Calculated properties

NiGa11Se30 (space group P1) by r2SCAN+rVV10 => formation energy -0.42 eV/atom
defect chalcopyrite ZnAl2Te4 by derived from a search for surface states (r2SCAN+rVV10) (remark: may differ on a face or cut of like energy) => share of the crystal's semilocal gap that the face keeps 72 %